When a slab model of the tetragonal Hf0.5Zr0.5O2 (100) surface (P42/nmc, free-standing, 8 cation layers) (Miller indices referred to a 3.6 × 3.6 × 5.2 Å cell, alternating Hf and Zr planes, 3 HCl adsorbed per 37 Å² cell on each surface) is calculated with LDA on r²SCAN+rVV10 geometries (remark: not checked against measurements; the bare film is only metastable), the ΔE_ads per HCl vs. the bare slab (exothermic if negative) is -1.946 eV. We ran HSE06 on r²SCAN+rVV10 geometries on a free-standing (010) film of 4 cation layers cut from polar orthorhombic (Pca21) ZrO2 (polar axis c, with 2 × (O replaced by 2 F) on each face per 27 Å² cell) (remark: not checked against measurements; the bare film is only metastable; it may have no barrier to the lower form; only metastable) and found that its reaction energy ΔE_r of the pristine film with HF, releasing H2O, per O replaced by 2 F (negative if favourable) is -2.266 eV and its ionisation energy change ΔIE from the bare film (bulk band-edge reference, two-face average) is 1.31 eV. We ran one-shot HSE06 on r²SCAN+rVV10 orbitals and geometries on a slab model of the tetragonal HfO2 (001) surface (P42/nmc, free-standing, 6 cation layers) (planes indexed using lattice constants 3.6, 3.6, 5.2 Å, after adsorption of 1 NH3 on each face of the 25 Å² cell) (remark: not checked against measurements; the film left that phase as it relaxed, and what it became depends on the search; the bare film is only metastable) and found that its ΔE_ads per NH3 vs. the bare slab (exothermic if negative) is -1.582 eV.